First-principles data

DFT-PBEsol gives RuIr (P-3m1) a ΔE<sub>f</sub> of -0.02 eV atom⁻¹.

DFT-r2SCAN gives WVC2 (Pmm2) an electronic density of states near the Fermi level (within about 0.2 eV) of 0.717 states/eV per atom, a mean magnitude of the group velocity on the Fermi surface of 2.937 10⁵ m/s, an arithmetic mean of the Voigt and Reuss shear moduli of 195.6 GPa, a Young's modulus E in the Hill approximation of 492.0 GPa, an unscreened plasma energy averaged over polarisation directions of 4.905 eV and a direction-averaged ρλ of 7.698 10⁻¹⁶ Ω m².

DFT-PBEsol gives dolomite CaMgC2O6 (R-3) (at 3 GPa) a lowest Γ-point phonon frequency excluding acoustic modes (imaginary reported as negative) of 143.6 1/cm, an average κ<sub>L</sub> at 300 K of 7.441 W m-1 K-1, a lattice contribution to the thermal conductivity normal to the c axis at 300 K of 7.920 W m-1 K-1, a κ<sub>L</sub>,c(300 K) of 6.482 W m-1 K-1 and an isotropic average of the lattice thermal conductivity tensor at 300 K in the absence of isotopic disorder of 7.484 W m-1 K-1. In the lab, CaMgC2O6 (dolomite, R-3) at ambient pressure shows a thermal conductivity of 5.5 W/(m K) (polycrystal, 298 K, average over crystal orientations), a thermal conductivity of 4.7 W/(m K) (single crystal, in the basal plane, 298 K) and a thermal conductivity of 4.3 W/(m K) (single crystal, along c, 298 K).

BLYP predicts that BaAlGeH (P3m1) (under biaxial strain of +2% in the (0001) plane, other dimensions fixed) has an electron effective mass of 0.08 m₀.